Simulation summary

Crystal & Case & Functional & Distance from Ti to Ga (the 4 nearest Ga) [Å] & Stretching force constant between Ti and Ga (the 4 nearest Ga) [eV/Å²] & Distance from Ti to As (the 6 nearest As) [Å] & Stretching force constant between Ti and As (the 6 nearest As) [eV/Å²] \\
\hline
zinc blende GaAs & titanium interstitial defect, +1 charge state with 3 unpaired e⁻ & r2SCAN & 2.63 & 3.7 & 2.86 & 2.1 \\